At the GGA-PBEsol level, HgCdSTe (R3m) shows a volume of 29.6 Å³ per atom.
At the GGA-PBE level, NbVN2 (P3m1) shows a lattice constant a of 3.107 Å, a lattice constant c of 5.722 Å, a density of 5.966 g/cm³, a mean distance to the nearest neighbour of 1.910 Å, a shortest distance from V to its first shell of neighbours of 1.842 Å and a longest distance from V to its first shell of neighbours of 1.941 Å.